Calculated properties

Crystal; Symmetry; System; Functional; Result
SnTi6Sb; No. 38; 121Sb Mössbauer parameters; r2SCAN meta-GGA; "Sb Mössbauer shift δ (w.r.t. InSb) 2.74 mm/s; antimony nuclear quadrupole coupling e²Qq -1.61 mm/s; principal component of the electric field gradient at the antimony site 3.67 ×10²¹ V/m²; η of the EFG at Sb 0.55"
C38H30Cl2O2P2Ru; No. 2; -; r2SCAN+rVV10; "principal component of the electric field gradient at the ruthenium site 14.4 ×10²¹ V/m²; η of the EFG at Ru 0.56; Ru quadrupolar coupling constant C_Q (absolute value) 161 MHz; highest Ru NQR frequency 45.7 MHz; principal component of the electric field gradient at the phosphorus site -6.33 ×10²¹ V/m²; η of the EFG at P 0.06"
BaTiO3; P63/mmc; -; r2SCAN meta-GGA; "average net Bader charge per Ba atom 1.61 e; average net Bader charge per Ti atom 2.29 e; average net Bader charge per O atom -1.30 e"
C16H12Cl2O3; No. 9; -; r2SCAN+rVV10; "electron effective mass along [001] 4.1 m_e; electron effective mass m_e* along the b direction 25 m_e"